DFT results

According to LDA on r²SCAN+rVV10 geometries, a vacuum-separated Hf0.5Zr0.5O2 (001) slab containing 6 cation planes and constructed from the non-centrosymmetric orthorhombic structure (space group Pca2_1) (after uptake of 2 NH3 on each of the two surfaces of a 26 Å² cell, polar axis [001], Hf and Zr occupying alternate planes, face polarity assigned from the original cut) (remark: not checked against measurements; the film left that phase as it relaxed, and what it became depends on the search) has a surface excess energy per unit area relative to the parent crystal and gaseous NH3 at 0 K, averaged over both sides of -0.018 J/m^2 and a relative energy ΔE taking the bulk m-phase (P21/c) and isolated NH3 at 0 K as zero of 39.0 meV per cation.